Calculated properties

revPBE gives the (010) surface of Hf3 N2 Ti1 (Amm2) (7.5 Å thick film) a vacuum work function of 2.94 eV.